Task: estimate the r2SCAN result for the (110) facet of Li5La5Si4N12 in P-4b2 (terminated by half a layer of La4N4 over N).
Answer: surface energy 1.3 J/m2